Simulation summary

Within HSE06-D3//r2SCAN+rVV10, SiMe3(NMe2) adsorbed on Ge(111), with one H on each top Ge atom (coverage 0.80 per nm², intact) (remark: not checked against measurements) is found to have an adsorption energy (negative if bound) of -0.54 eV.